{"formula": "(100)-oriented AgMgRbTe₂ surface", "sg": "I-4m2, no. 119", "case": "slab thickness = 6.7 Å", "xc": "DFT-PBEsol", "computed lowest direct bandgap [eV]": 0.597}
{"formula": "Ge₃N₄ (trigermanium tetranitride)", "sg": "I4₁/amd, no. 141", "xc": "r2SCAN0", "computed largest Eg near the Fermi energy [eV]": 4.467, "computed occupied-unoccupied gap [eV]": 4.467}
{"formula": "GaInSTe", "sg": "P-6m2, no. 187", "xc": "HSE06+D3(BJ)", "computed occupied-unoccupied gap [eV]": 0.050}
{"formula": "NbNi8", "case": "(100) film, about 11 Å thick ({110} on the underlying cubic axes), with Pd for the outermost Ni", "xc": "HSEsol", "computed E_gap [eV]": 0.0}